6H-BaRuO3 (space group P63/mmc) / r²SCAN / elongation of the equilibrium shape: 1.27 / flatness of the equilibrium shape: 1 / share of the equilibrium shape on its main form of face: 71 % / mean surface energy of the equilibrium shape: 1.08 J/m² / formation energy of a 5 nm particle: -1.929 eV per atom / sphericity of the equilibrium shape: 0.94
orthorhombic YLu2C (space group Immm, orthorhombic) / r2SCAN+D4 (remark: with most of the surface rearranged) / elongation of the equilibrium shape: 1.16 / flatness of the equilibrium shape: 1.03 / share of the equilibrium shape on its main form of face: 45 % / mean surface energy of the equilibrium shape: 1.16 J/m² / formation energy of a 5 nm particle: -0.056 eV per atom / sphericity of the equilibrium shape: 0.93